## monoclinic HfO$_{2}$, P on the O site ($\mathrm{P_{O}}$), O sublattice position coordinated by 4 Hf atoms, mean separation 2.20 Å, total spin magnetization 0 μB (charge state +3), 1 μB (charge state +2), metastable state of the +2 defect
HISS + one-dimensional multiphonon theory with HSE06 coupling results
remark: it has rearranged away from the named sites; one charge is never the lowest (negative U); from an extrapolated curve; near or past the s-wave limit, so it only shows fast capture; such values missed their lab check badly, and real capture can be far faster
electron-capture cross section of the +3 charge state at 300 K, direct multiphonon process: 2.3e-13 cm²

## α-GaN, As on the N site ($\mathrm{As_{N}}$), total magnetic moment 1 μB for q = +1 and 0 μB for q = 0
HSE06 + one-dimensional multiphonon theory results
remark: near or past the s-wave limit, so it only shows fast capture; such values missed their lab check badly, and real capture can be far faster
hole trapping cross-section at 300 K, direct multiphonon mechanism, trap charge 0 before capture: 6.3e-14 cm²
hole trapping cross-section at 150 K, direct multiphonon mechanism, trap charge 0 before capture: 9.4e-14 cm²
hole trapping cross-section at 450 K, direct multiphonon mechanism, trap charge 0 before capture: 4.7e-14 cm²
hole capture coefficient C$_{p}$ at 300 K by direct multiphonon capture, initial charge state 0: 6.3e-07 cm³/s
thermal activation energy of σ$_{p}$ near 300 K, hole capture by the defect in charge state 0: -0.02 eV